Simulation summary

DFT (PBEsol) predicts that tetragonal perovskite SrRuO3 in I4/mcm (at p = 5 GPa) has a net spin moment of 0.31 μB per atom. Measurements on SrRuO3 (GdFeO3-type orthorhombic perovskite, Pnma) at ambient pressure find a saturation moment per atom of 0.32 μB (approximate).
WC predicts that Fe1 Ni1 Pd1 Pt1 in Pmmm (ε_[010] = -1%, uniaxial) has a net spin moment of 1.14 μB per atom.
DFT-LDA gives Co3InN in Pm-3m (spins alternating (111) planes) a net spin moment of 0.00 μB per atom.
r2SCAN+rVV10 gives Co1 Cu2 Pt1 in P2/m a net spin moment of 0.55 μB per atom.
PBE+U predicts that Bi2 K2 Ni2 O7 in P-3m1 has a net spin moment of 0.00 μB per atom.
LAK predicts that C1 Hf1 Si1 V1 in R3m (at p = 10 GPa) has a net spin moment of 0.18 μB per atom.
r2SCAN meta-GGA predicts that BaCuO2 in Pmma has a net spin moment of 0.25 μB per atom.
r2SCAN meta-GGA gives Se4 V3 in C2/m (+2% equibiaxial strain in (001)) a net spin moment of 0.67 μB per atom.
DFT (PBEsol) predicts that Al1 Co1 in P6_3/mmc (ferromagnetic (0001) planes stacked antiferromagnetically) has a net spin moment of 0.00 μB per atom.
r2SCAN meta-GGA gives RbNiCl3 in P63/mmc (-2.25% biaxial strain in the (0001) plane, other dimensions held) a net spin moment of 0.40 μB per atom.
HSE06 hybrid DFT predicts that Mn1 O8 Sr3 V1 in R3m (+3% equibiaxial strain in (0001)) has a net spin moment of 0.15 μB per atom.
DFT (PBEsol) gives Mn1 O6 Sr2 Ti1 in P4/mmm (-0.8% equibiaxial strain in (001)) (remark: not the ground state) a net spin moment of 0.30 μB per atom.